Computed values

With r2SCAN, we obtain for RaAl<sub>4</sub> (I4/mmm, #139) a volume of 24.7 Å^3/atom.

Calculations on GaAlSiO<sub>5</sub> (Pnma, #62) with r2SCAN yield a volume of 10.7 Å^3/atom.